Calculated properties

Y6Pd2LiZn3 (I4mm), on the lattice of Y6Pd2LiAg3; GAM; calculated energy gap 0.00 eV